First-principles data

monoclinic Pb2 Se1 Sr1 Te2 (C2, no. 5) was studied in BLYP (remark: doubtful: it includes the strain energy of another functional's geometry), where its energy of mixing from SrPb2Te3 and SrPb2Se3 in the Immm structure equals 14.34 meV/atom.